First-principles data

Q: What does transition-state theory on rev-vdW-DF2//r2SCAN+rVV10 give for the etch step (*Ge)(*Si)(*SiH)SiH + HCl(g) → (*Si)(*SiH)SiHCl + *GeH (HCl breaking the Si-Ge back bond; Ge in place of one of the site's Si neighbours) on Si(100)-(2×1), with one H on each dimer atom (1.18 nm² cell) (remark: r2SCAN+rVV10 missed its lab check on barriers; a lower path may exist)?
A: The log10 of the rate of crossing the barrier in s⁻¹ (from the gas at 1 Torr, per free site, 25 °C) is -14.9, the log10 of the rate of crossing the barrier in s⁻¹ (from the gas at 1 Torr, per free site, 250 °C) is -7.2, the log10 of the rate of crossing the barrier in s⁻¹ (from the gas at 1 Torr, per free site, 600 °C) is -2.9, the log10 of the rate constant of crossing the barrier in s⁻¹ (from the adsorbed state, 25 °C) is -8.3 and the log10 of the rate constant of crossing the barrier in s⁻¹ (from the adsorbed state, 250 °C) is 0.4.

Q: What does transition-state theory on rev-vdW-DF2//r2SCAN+rVV10 give for the etch step (*O)3SiF + HF(g) → (*O)2SiF2 + *OH (HF breaking the Si-O back bond, with a neighbouring group of the surface as the proton's relay) on OH-terminated α-cristobalite SiO2(101) (4.9 single silanols/nm²) (lateral cell area of 1.63 nm²) (remark: r2SCAN+rVV10 missed its lab check on barriers)?
A: The log10 of the rate of crossing the barrier in s⁻¹ (from the gas at 1 Torr, per free site, 25 °C) is -19.6, the log10 of the rate of crossing the barrier in s⁻¹ (from the gas at 1 Torr, per free site, 250 °C) is -10.6, the log10 of the rate of crossing the barrier in s⁻¹ (from the gas at 1 Torr, per free site, 600 °C) is -5.8, the log10 of the rate constant of crossing the barrier in s⁻¹ (from the adsorbed state, 25 °C) is -19.0, the log10 of the rate constant of crossing the barrier in s⁻¹ (from the adsorbed state, 250 °C) is -5.9 and the log10 of the rate constant of crossing the barrier in s⁻¹ (from the adsorbed state, 600 °C) is 1.1.